Simulation summary

| Crystal | Space group | Case | Theory | Remark | Result |
|---|---|---|---|---|---|
| RbH2OF | Pnma, orthorhombic | Se_F, 1 in 8 | PBEsol+D3 | doubtful: it includes the strain energy of another functional's geometry | substitutional energy 6.01 eV |
| BaAg2HfSe4 | I222 | (001) surface, 8.5 Å film | rMS-RPBEl | - | ionisation energy 5.26 eV |